HISS gives Sb on Si's site in Si2N2O (Cmc21) (net spin 1 μB at charge -2 and 0 μB at charge -3, in a metastable form at charge -2) (remark: one charge is never the lowest (negative U); the same atoms are lower as another defect; this method missed its lab check) a (3−/2−) level relative to the valence band maximum of 5.81 eV and a (3−/2−) level's depth below the conduction band minimum of 1.62 eV.

DFT-r2SCAN gives AlMo₃ (No. 223) (Cr₃Si-type, uniaxial tension along [100], other stress components relaxed) (remark: not checked against measurements; approximate; only a few wavevectors were tested) an ideal strength (true stress, limited by phonon instability) of 38.8 GPa and a tensile engineering strain at first instability of 18.5 %.

binary-encounter-Bethe (BEB) theory on G0W0 levels//ωB97X-D3(BJ) predicts that gaseous c-C4H8 (name: cyclobutane) (remark: not checked against measurements) has a 100 eV total electron ionisation (EI) cross-section of 10.9 Å², a 200 eV total electron ionisation (EI) cross-section of 8.60 Å², a 500 eV total electron ionisation (EI) cross-section of 5.00 Å² and a 1000 eV total electron ionisation (EI) cross-section of 3.02 Å².

DFT-HSE06 predicts that interstitial H (charge 0; as H on metal; nearest metals Zn at 1.9 Å, In at 2.0 Å, Ga at 2.6 Å, In at 2.9 Å and Zn at 3.0 Å) in amorphous In-Ga-Zn oxide (In:Ga:Zn = 3:1:2) (remark: not checked against measurements; a learned potential made the glass; the structure isn't a minimum in HSE06) has a ΔE vs. mean of neighbouring charge states (positive if this form is never stable, hydride at -1 only) of 2.46 eV.

DFT-HSE06 gives a V_O–H pair near the orthorhombic Hf₀.₅Zr₀.₅O₂(100)/amorphous SiO₂ heterointerface (located 3.0 Å inside the orthorhombic Hf₀.₅Zr₀.₅O₂ layer from interface 1) (remark: one site in one model; the passivant doesn't stay bonded at the defect) a net spin polarization N↑ − N↓ in charge state +2 of 1 Bohr magnetons, a shortest bond length of the H atom, to O, charge state +2 of 0.969 Å, an IAO-based partial atomic charge on H at total charge +2 of 0.33 e and a Hirshfeld spin moment of the Hf atom carrying the most spin, charge state +2 of 0.28 Bohr magnetons.

HSE06//r2SCAN+rVV10 predicts that β-Si3N4(0001) with 6.0 OH and 6.0 NH per nm², after adsorbing 5.3 HCl per nm² (1.50 nm² cell) (remark: a rebuilt layer, which a real surface needn't reach; the starting surface has a lower form) has a shift of the vacuum level from the unmodified surface, relative to the potential deep in the slab of 0.57 eV.

LC-ωPBE-D3(BJ)/SMD//B3LYP-D4 gives the aqueous scission of the silicon–oxygen bond in SiF₃-OSiH₃ (a molecular model for SiO₂) by H₃PO₄ in the presence of H₃O⁺ (associative reaction path, 1 M etchant as a preformed complex, 3 added explicit waters) (remark: this method missed its lab check; rough, as its top isn't a saddle) a Δ‡G at 25 °C (greatest increase from the reactants or any preceding local minimum) of 58.7 kJ/mol and a log10 of the Eyring rate constant per bond (s⁻¹) at 25 °C and 1 M preassociated etchant of 2.5.

HSE06 ΔSCF on r2SCAN geometries gives the vacancy-Na pair (Vac_F–Na_Ca) in α-CaF₂ (charge 0, atom: Na with 7 F at 2.28 to 2.40 Å, part of the defect) (remark: such values missed their lab check, which had only other elements) a Na 1s XPS chemical shift vs. Na on the Ca site (q = -1) of 0.48 eV.

harmonic transition-state theory on RPBE//rev-vdW-DF2 gives the reaction Sc(cyclo[CCHCHCHCH])CpCl* → ScCpCl* + cyclo[CCHCHCHCH]* on Sc/Si-terminated ScSi(010) (axes c < a < b) (remark: the saddle has no imaginary mode on a rigid slab; DFT didn't follow the whole path) a log10 kf(200 °C) in s⁻¹ of 3.2, a log10 kf(300 °C) in s⁻¹ of 4.9, a log10 kf(400 °C) in s⁻¹ of 6.2 and a 300 °C reverse rate constant per site at unit coverages, log10(k/s⁻¹) of 9.6.

ωB97M-V//ωB97X-D3(BJ) gives the gas-phase reaction AlH(CH₃)₂ + H₂ → AlH₂(CH₃) + CH₄ (remark: this method missed its lab check on activation energies) an enthalpy barrier at 298 K with respect to the free reactants on the singlet potential energy surface of 111.3 kJ/mol.

RPBE-D3//r2SCAN+rVV10 gives CF₂ on GaN(101̄0) with each top-layer Ga capped by one F and each top-layer N by one H (coverage 1.01 per nm², reacted: CF3 (with F from the surface, on Ga)) (remark: not checked against measurements; other products may be lower) an energy of reactive adsorption from the gas phase, negative for exothermic adsorption of -1.15 eV.

PBE0-D3(BJ) on r2SCAN+rVV10 geometries predicts that the reaction P-O + H2S → P-SH + H-O of one molecule with one P-O bond in P-doped silica glass (PSG, atomic P/Si = 1/8, Si₃₂P₄O₇₄ supercell) (single 1.59 Å P–O bond, a low-TS, low-product choice, attacked P linked to 4 O, leaving O linked to 1 P and 1 Si at an angle of 136° to the bond) (remark: not checked against measurements; the glass is a bond-switching model) has a ΔE(free molecule + empty glass → pre-reaction complex) of -0.35 eV.